Simulation summary

crystal; symmetry; case; theory; result
Au3Ag8; C2/m; -; EAM (force field); "shear modulus (Hill average) 34.25 GPa; Young's modulus (Hill average) 93.48 GPa; Poisson's ratio (Hill average) 0.364; longitudinal speed of sound in a polycrystal 3.508 km/s; transverse speed of sound in a polycrystal 1.620 km/s; elastic Debye temperature 212.1 K"
orthorhombic BiVO₄; Pnna; -; CAM-B3LYP; "computed widest gap near the Fermi level 6.484 eV; computed gap between filled and empty levels 6.484 eV"
tetragonal LaAg₃Al; I4mm; indium dopant on an aluminum site, 1 in every 5 substituted; BEEF-vdW; density of states within about 0.4 eV of the Fermi level 0.757 states/eV per atom
FeF3; I41/amd; Mn substituting for Fe, 1 in 8; PBEsol+DMFT; "largest lasting moment of a d shell in the paramagnet 4.804 μB; largest instantaneous moment of a d shell 4.823 μB"
hexagonal HfZr₅N₆; P6̄m2; molybdenum dopant on a zirconium site (site 1 of 3), 1 in every 20 substituted; HSE12; density of states within about 0.4 eV of the Fermi level 0.187 states/eV per atom
monoclinic InSbSe; Pm; 2D slab, number of layers: 1; HSE06+BSE; "binding energy of the lowest direct exciton 0.622 eV; energy of the lowest bright exciton 1.811 eV"
monoclinic Sn₅HgSe₆; C2/m; (010) facet, 18.8 Å slab; PBEsol; "mean distance to the nearest neighbour 2.828 Å; distance between the film's outermost nuclei 16.55 Å; shortest distance between two atoms 2.714 Å"
monoclinic InGa₂Te₃; Cm; 2D slab, number of layers: 1; rVV10; energy of formation -0.2 eV per atom